formula & symmetry & case & theory & remark & result \\
\hline
monoclinic Cu2MgSiTe3S & Cm & v_{Te} center, Wyck. 2a, frac. coords. 0.63 0 0.2, most defect-favoring growth limit & r²SCAN+rVV10 with HSE06 band edges & further charges may be stable & formation energy ΔE$_f$ with the Fermi level at the center of the bandgap 2.44 eV \\
Ba$_2$Mn$_3$Sb$_2$O$_2$ (1 0 3) & I4/mmm & BaMn-terminated, with Sb$_2$O beneath & r2SCAN meta-GGA & - & work function φ 2.14 eV \\
RbYS$_2$ & R$\bar{3}$m & Rb self-interstitial & r²SCAN+rVV10 with HSE06 band edges & - & (1+/0) thermodynamic transition level above the valence band edge 3.20 eV; donor ionization energy (1+/0) 0.07 eV \\
hexagonal La2O3 & P-3m1 & interstitial As & DD-RSH-CAM & - & (5+/3+) thermodynamic transition level above the valence band edge 2.10 eV; (5+/3+) thermodynamic transition level below the conduction band edge 4.20 eV; (3+/1-) thermodynamic transition level above the valence band edge 3.65 eV; (3+/1-) thermodynamic transition level below the conduction band edge 2.64 eV; (1-/3-) thermodynamic transition level above the valence band edge 4.25 eV; (1-/3-) thermodynamic transition level below the conduction band edge 2.04 eV \\
Cu2CdSiS4 & Pmn21 & N on S's site, site 2a at 0 0.71 0.34 & r²SCAN with HSE06 band edges & further charges may be stable & acceptor ionization energy (0/1-) 0.65 eV; (0/1-) thermodynamic transition level below the conduction band edge 1.68 eV \\
La4GeBiTe2 & P2/m & (001) surface, ending in half a plane of BiTe over 2 La & r²SCAN+rVV10 & - & Δz of surface Te (positive away from the slab center) -0.22 Å; Δz of surface Bi (positive away from the slab center) -0.03 Å \\
W2O3I4 & P2/m & - & r²SCAN+U+rVV10 & - & unsigned on-site spin magnetic moment (W, w/ SOC) 0.41 μB \\
MnTa$_2$Se$_6$ (2 0 $\bar{1}$) & C2/m & Se-terminated, with 2 Se beneath & r²SCAN+rVV10 & - & work function φ 5.16 eV \\
MgSnSb2 & I-42d & Li on Mg's site, in the growth that favours it most & r²SCAN+rVV10 with HSE06 band edges & - & E$_{form}$ at the VBM (q = 0) 1.17 eV; E$_{form}$ at the VBM (q = -1) 1.19 eV \\
Ga$_2$AlSb$_3$ & I$\bar{4}$m2 & Al vacancy defect, growth conditions most conducive to defect formation & r²SCAN+rVV10 with HSE06 band edges & - & E$_{form}$ at the VBM (q = -2) 2.75 eV; E$_{form}$ at the VBM (q = -3) 3.44 eV \\
MgZn2S3 & Imm2 & (100) surface, ending in MgZn2S3 over MgZn2S3 & r2SCAN meta-GGA & - & mean in-plane tensile surface stress 0.2 N/m \\
bismuth tungstate (Bi$_2$WO$_6$) & C2/m & (2 0 $\bar{1}$) facet, O-terminated, with O and Bi beneath & r2SCAN meta-GGA & - & Δz of surface O (positive away from the slab center) 0.04 Å \\
CsTiF4 & P4/nmm & (001) surface, ending in half a plane of Cs over Cs & r²SCAN+U & - & on-site magnetic moment μ of the outermost Ti atoms 0.69 μB \\
Mo$_3$Ge$_{0.75}$Ga$_{0.25}$ & Pm$\bar{3}$n & random solid solution & r2SCAN meta-GGA & - & ΔH$_f$ -0.17 eV atom⁻¹ \\
Mg2ZnP2 & P3m1 & self-trapped hole & r2SCAN meta-GGA & no self-trapped carrier was found & energy gain of the trapped state over the delocalized state 0.00 eV \\
BiSbI6 & C2 & - & r²SCAN+rVV10 & - & ionization potential of the 2D sheet 6.42 eV; electron affinity (EA) of a single layer 3.85 eV; layer thickness z$_{max}$ − z$_{min}$ from atomic coordinates 3.59 Å; d$_{interlayer}$ (bulk) 6.99 Å; d$_{min}$ (interlayer, atom to atom) 4.18 Å \\
rhombohedral LaAlO3 & R-3c & Mg on Al's site next to Sr on La's site & HSE06 hybrid DFT & - & E$_b$ (> 0 is attractive) for neutral defects 0.47 eV \\
Zn2TiO4 & P4322 & F on O's site, site 8d at 0.02 0.26 0.25 & r²SCAN with HSE06 band edges & further charges may be stable & unpaired-electron count n$_{unp}$ at a net charge of +1 0.00; unpaired-electron count n$_{unp}$ at a net charge of 0 1 \\
zinc bromide (ZnBr$_2$) & I4$_1$/acd & Br vacancy defect, Wyckoff site 32g, x = 0.01, y = -0.0, z = 0.88 & r²SCAN+rVV10 with HSE06 band edges & - & (1+/1-) thermodynamic transition level above the valence band edge 2.74 eV; (1+/1-) thermodynamic transition level below the conduction band edge 1.77 eV \\
chromium thiophosphate (CrPS$_4$) & C2/m & - & HSE06 hybrid DFT & - & theoretical monolayer bandgap E$_g$ 2.28 eV \\
Ga$_2$TeS$_2$ & I4$_1$md & Ni incorporated on the Ga sublattice & r²SCAN+rVV10 with HSE06 band edges & - & acceptor ionization energy (0/1-) 0.82 eV; (0/1-) thermodynamic transition level below the conduction band edge 2.19 eV; (1-/2-) thermodynamic transition level above the valence band edge 2.42 eV; (1-/2-) thermodynamic transition level below the conduction band edge 0.60 eV \\
barium triselenide (BaSe$_3$) & P$\bar{4}$2$_1$m & - & r²SCAN+rVV10 with HSE06 band edges & - & p-type doping limit above the VBM -0.36 eV; E$_C$ − E$_F$ at the n-type dopability limit 0.25 eV \\
KSmF$_4$ (1 0 1) & Pnma & F-terminated, with half a layer of F, K, half a layer of F and Sm beneath, from the bulk band edges & r2SCAN meta-GGA & 4f levels left out & electron affinity χ 0.02 eV \\
Sn0.37Hf0.63Se2 & P-3m1 & random alloy & r²SCAN+rVV10 & - & average nearest-neighbor distance d(Sn–Se) 2.71 Å; average nearest-neighbor distance d(Hf–Se) 2.68 Å \\
ferroelectric orthorhombic hafnium oxide & - & complex formed by Ta incorporated on the Hf sublattice and Mg incorporated on the Hf sublattice & HSE06 hybrid DFT & some electrons of Mg_Hf–Ta_Hf(-6) may be the host's own; Mg_Hf–Ta_Hf(-6) may not be converged & net magnetic moment of the defect with charge -6 1 μB \\
C14 YMg2 & P63/mmc & (10-11) surface, ending in half a plane of Mg over 2 Mg & r2SCAN meta-GGA & - & mean in-plane tensile surface stress 0.5 N/m \\
SrCaZnP2 & Cmc21 & Al on Zn's site & HSE06 hybrid DFT & - & (1+/0) thermodynamic transition level above the valence band edge 0.97 eV; donor ionization energy (1+/0) 0.03 eV \\
Cu$_2$TiSe$_3$ & C2/m & Ti on the Cu site, Wyckoff site 4i, x = 0.04, y = 0, z = 0.16 & r²SCAN with HSE06 band edges & further charges may be stable & (3+/2+) thermodynamic transition level above the valence band edge 0.13 eV; (3+/2+) thermodynamic transition level below the conduction band edge 0.71 eV; (2+/1+) thermodynamic transition level above the valence band edge 0.23 eV; (2+/1+) thermodynamic transition level below the conduction band edge 0.61 eV; (1+/0) thermodynamic transition level above the valence band edge 0.79 eV; donor ionization energy (1+/0) 0.05 eV \\
MgZnSe2 & P-4m2 & (100) surface, ending in ZnSe over MgSe, from the bulk band edges & r²SCAN+rVV10 & - & ionization energy 6.48 eV \\
CrVO4-type indium phosphate & - & - & r²SCAN with HSE06 band edges & only lower bounds & p-type doping limit above the VBM 0.75 eV; E$_C$ − E$_F$ at the n-type dopability limit -0.56 eV \\
NbFe$_{0.75}$Rh$_{0.25}$P & Pnma & random solid solution & r2SCAN meta-GGA & - & ΔH$_f$ -0.82 eV atom⁻¹ \\
RbF·H2O & Pnma & (101) surface, ending in RbO2 over 2 H & r2SCAN meta-GGA & - & energy of occupied surface states above the valence band maximum 0.22 eV; offset of the empty surface band minimum below the bulk CBM 0.10 eV; mean in-plane tensile surface stress 0.3 N/m \\